* Br-for-NH2 exchanged GaN(10-10) at 4.1 per nm², with one NH2 on each top Ga and one H on each top N before the exchange, in-plane supercell area: 0.99 nm2: r2SCAN+rVV10 (remark: from a provisional projection) back-bond strength as mean ICOHP before modification, Ga–N bonds that stay intact at surface Ga bonding to 1 added Br -5.46 eV, ICOHP_avg,after of retained Ga–N back bonds for surface Ga coordinated by 1 added Br -5.69 eV
* β-Si3N4(10-10) with 4.5 NH2 and 4.5 NH per nm², after replacing 1.5 NH2 per nm² by Br, 1.32 nm² cell: r2SCAN+rVV10 (remark: from a provisional projection) back-bond strength as mean ICOHP before modification, Si–N bonds that stay intact at surface Si bonding to 1 added Br -8.15 eV, ICOHP_avg,after of retained Si–N back bonds for surface Si coordinated by 1 added Br -8.24 eV